formula, space group, theory, remark, energy of formation [eV per atom]
MgPd5Te, "P4/mmm, no. 123", LAK, -, -0.43
Al3PAsSb, "Imm2, no. 44", DFT (r2SCAN), -, -0.49
CsAgHgSe2, "I-4m2, no. 119", DFT (r2SCAN), -, -0.64
NiAs-type CrTe, P63/mmc, RPA@PBEsol, doubtful: it includes the strain energy of another functional's geometry, -0.19
K2ZnSe2, Ibam, DFT-PBEsol, -, -1.03
In2Ge2ScGaTe6, "C2, no. 5", TM, doubtful: it includes the strain energy of another functional's geometry, -0.35
HfZr2S3Se3, "P3m1, no. 156", rVV10, -, -1.50
AgTeF6, "Fm-3m, no. 225", DFT (r2SCAN), -, -1.87